Calculated properties

| Compound | Symmetry | Theory | Remark | Net magnetic moment [μB/atom] |
|---|---|---|---|---|
| SrB2O3F2 | P321, no. 150 | HSE06 | - | 0.00 |
| alpha-cesium monoantimonide | - | r²SCAN | - | 0.00 |
| KAgAc2Se4 (potassium silver actinium selenide) | R-3m, no. 166 | r²SCAN | - | 0.00 |
| K3LuBr6 (potassium lutetium bromide) | R-3c, no. 167 | r2SCAN+rVV10 | - | 0.00 |
| lanthanum fluorocarbonate | P-62m, no. 189 | r²SCAN | - | 0.00 |
| thallium cadmium triiodide | Cc, no. 9 | r²SCAN | - | 0.00 |
| intermetallic Hf2Ir2PtZn | P-3m1, no. 164 | r²SCAN | - | 0.00 |
| RbAuSe3 | C2/c | r²SCAN | - | 0.00 |
| Ba2Mg15Al2 | R-3m | r²SCAN | - | 0.00 |
| mercury | Pm-3m, no. 221 | r²SCAN | - | 0.00 |
| LiSmS2 | R-3m | vdW-DF-cx | 4f moments left out | 0.00 |
| Sr3BiN (strontium bismuth nitride) | Pm-3m, no. 221 | HSE06 | - | 0.00 |
| calcium magnesium silicide | P6_3/mmc, no. 194 | r²SCAN | - | 0.00 |
| CsZn4SbP2 | R-3m, no. 166 | r²SCAN | - | 0.00 |
| LaHfN2F | Imma | HSE06 | - | 0.00 |
| CuAlF6 | R32 | PBE | - | 0.00 |